Ag2CrF8 (space group P-1) by HSE06 -> calculated least direct gap 1.94 eV
Bi$_2$SeS$_2$ (space group Pnma) by HSE06 -> calculated least direct gap 1.95 eV, calculated band gap with spin-orbit coupling 1.36 eV, density 6.65 g/cm³, energy above competing phases 6 meV/atom
cadmium phosphate (space group P2$_1$/c) by HSE06 -> calculated least direct gap 4.60 eV
Mg$_2$Zn$_3$Se$_5$ (magnesium zinc selenide) (space group I$\bar{4}$m2) by HSE06 -> calculated least direct gap 2.84 eV
kesterite-type Ag2ZnGeS4 by HSE06 -> calculated least direct gap 2.15 eV [lab value: Ag2ZnGeS4 (tetragonal, I-42m): band gap 2.5 eV]
Lu$_2$TiO$_5$ (lutetium titanium oxide) (space group Cmcm) by HSE06 -> calculated least direct gap 4.87 eV, calculated band gap with spin-orbit coupling 4.78 eV
Ba$_4$GaTaO$_8$ (barium gallium tantalum oxide) (space group Cmmm) by HSE06 -> calculated least direct gap 4.84 eV
Li$_5$BiO$_5$ (lithium bismuth oxide) (space group C2/m) by HSE06 -> calculated least direct gap 3.54 eV